Simulation summary

Compound	Symmetry	System	Functional	Remark	Surface energy [J/m²]
Cs2PtHgBr6	I4/mmm, tetragonal	(100) surface plane, film thickness 7.8 Å	PET-OMat-S (machine-learned potential)	-	0.1
Mg6AuZn	I4/mmm, tetragonal	(100) surface plane, film thickness 6.8 Å	MACE-MPA-0 (machine-learned potential)	-	0.7
ScZrIrAg	F-43m	(110) surface, 9.3 Å film	r²SCAN+SOC	-	1.4
Co4PtAl5	P4/mmm, tetragonal	(110) surface plane, film thickness 5.9 Å	GGA-PBEsol	-	2.3
Co2AgCu	I4/mmm, tetragonal	(100) surface plane, film thickness 5.3 Å	r²SCAN	-	1.6
MgPb3SnS5	R3m, rhombohedral	(11-20) surface plane, film thickness 8.1 Å	r²SCAN	doubtful: the cells may differ in a second way, such as a distortion that only some of them made, so their differences needn't come from the stated change	0.2
Ca2RuH6	Fm-3m	(111) surface, 16.4 Å film	HSE12s	doubtful: it includes the strain energy of another functional's geometry	0.6
TaMn2B4	Immm, orthorhombic	(010) surface plane, film thickness 6.2 Å	MACE-MPA-0 (machine-learned potential)	-	3.1
ScAlN2	P4/nmm, tetragonal	(100) surface plane, film thickness 12.3 Å	HSE	-	2.6
rhombohedral NaN3	-	(10-10) surface plane, film thickness 6.3 Å	LAK	doubtful: it includes the strain energy of another functional's geometry	0.4
LaRhNiP2	P4/nmm, tetragonal	(100) surface plane, film thickness 12.2 Å	HISS	doubtful: it includes the strain energy of another functional's geometry	1.0
Nb3Ru	Cmcm	(001) surface, 9.0 Å film	GGA-PBEsol	-	2.7
inverse perovskite Sr3GeO	Pnma, orthorhombic	(100) surface plane, film thickness 7.1 Å	PET-OMAD-S (machine-learned potential)	-	0.5
WMo2Ge4Si2	Fmm2	(010) surface, 12.1 Å film	GGA-PBEsol	-	1.9
SrInClBr2	P2_1/m, monoclinic	(010) surface plane, film thickness 11.8 Å	r²SCAN+SOC	-	0.2
Ba2CuO3	Immm, orthorhombic	(100) surface plane, film thickness 5.6 Å	r²SCAN	-	1.4